Computed values

r2SCAN+U gives the (10-1) surface of Y2FeCrO6 [P21/c] (ending in O over 2 O and Y) an empty surface states below conduction bottom of 0.25 eV and a tensile surface stress averaged over directions of 4.1 N/m.
r2SCAN+U gives calcite-type CoCO3 (10-10) (O-terminated, with CoCO beneath) an empty surface states below conduction bottom of 0.26 eV and a tensile surface stress averaged over directions of 0.2 N/m.
r2SCAN+U predicts that Sr2Mn3(HPO4)2(PO4)2 (100) [P21/c] (O-terminated, with Sr beneath) has an empty surface states below conduction bottom of 0.16 eV and a tensile surface stress averaged over directions of 1.4 N/m.
r2SCAN+U gives FeB2O4 (011) [P-1] (B-terminated, with 2 O beneath) an empty surface states below conduction bottom of 0.12 eV and a tensile surface stress averaged over directions of 1.3 N/m.